Simulation summary

crystal, symmetry, system, method, remark, isotropic ²⁹Si hyperfine coupling a [MHz], axial ²⁹Si hyperfine coupling b (A∥ = a + 2b) [MHz]
low quartz (SiO2), -, "C_{Si}-P_{Si}, charge 0, spin 1/2, about C1 symmetry, nucleus: Si with 4 O at 1.61 to 1.63 Å, 2.7 Å from the atom with the most spin", hybrid DFT (HSE06), this charge is never the stable one; the isotropic part lacks core polarization, -4.45, -1.42
diamond cubic Si, Fd-3m, "Sn_{Si}-Zn_{Si}, charge -1, spin 1/2, about C3v symmetry, nucleus: Si with 3 Si at 2.34 to 2.35 Å and 1 Sn at 2.53 Å, 2.53 Å from the atom with the most spin, mean of 3 alike", hybrid DFT (HSE06), the isotropic part lacks core polarization, -3.90, -3.69
4H-SiC, -, "Cl_{C}-H_{i}, 4H polytype, charge +1, spin 1/2, on the quasi-cubic site of C, about C1 symmetry, nucleus: Si with 4 C at 1.88 to 1.89 Å, 4.88 Å from the atom with the most spin", DD-PBE0 on HSE06 geometries, the isotropic part lacks core polarization, -34.1, -1.12
beta-Si3N4, -, "V_{Si}-O_{i}, charge +3, spin 1/2, about C1 symmetry, nucleus: Si with 4 N at 1.71 to 1.89 Å, 2.91 Å from the atom with the most spin", r2SCAN on HSE06 geometries, the isotropic part lacks core polarization, -10.1, -2.14
Si2N2O, Cmc21, "Ti on Si's site, charge -2, spin 1, about C1 symmetry, nucleus: Si with 1 O at 1.64 Å and 3 N at 1.65 to 1.75 Å, 3.07 Å from the atom with the most spin", hybrid DFT (HSE06), this charge is never the stable one; the ground state is unsure; the isotropic part lacks core polarization, -23.6, -0.82